| Crystal | Symmetry | System | Theory | Result |
|---|---|---|---|---|
| Rb2SnTe5 | I4/mcm | (100) surface, ending in 2 Te over Rb2SnTe, from the bulk band edges | r2SCAN+rVV10 | E_vac − E_VBM 5.0 eV |
| GaInAg2O4 | P-3m1, No. 164 | tin-for-indium substitution, in equilibrium with the phases into which the crystal would decompose | r2SCAN with HSE06 band edges | formation energy E_f of the defect with charge +1 for a Fermi level at the top of the valence band -0.97 eV; formation energy E_f of the defect with charge 0 for a Fermi level at the top of the valence band 0.74 eV |